Simulation summary

formula & space group & theory & result \\
\hline
cubic TlCaF3 & - & r2SCAN with spin-orbit coupling & spin splitting at the top of the valence band with the r2SCAN meta-GGA 0.000 meV; Rashba parameter at the VBM (r2SCAN) 0.00 eV Å; conduction-band-edge spin splitting calculated with r²SCAN 0.000 meV; Rashba parameter at the conduction band minimum (r2SCAN) 0.00 eV Å; valley splitting Δ_v of the valence band edge at the r²SCAN level 0.000 meV \\
orthorhombic Fe2 Ni1 P6 & Pnnm, #58 & GGA-PBE & ΔE_f -0.51 eV/atom \\
hexagonal B1 Cr3 P2 V3 & P-62m, #189 & the learned potential PET-OMATPES, at its own relaxed structure and not DFT's & MLIP equilibrium volume V_0 11.09 Å^3/atom; formation energy of the structure optimised solely with a machine-learnt potential -0.694 eV/atom; E_hull (ML potential only, no DFT relaxation) 6 meV atom⁻¹ \\
hexagonal Co1 Cs3 I5 & P6_3mc, #186 & GGA-PBE & magnetic moment per atom 0.00 Bohr magnetons per atom \\